Computed values

| crystal | system | theory | remark | segregation energy from a substitutional site in bulk Mo (negative if bound) [eV] |
|---|---|---|---|---|
| Bi-doped Σ11 (332)[1-10] symmetric tilt grain boundary in bcc Mo | solute on the Mo site 2.5 Å away from the interface plane, boundary area of 0.93 nm² per solute atom | r²SCAN | this method missed its lab check | -1.16 |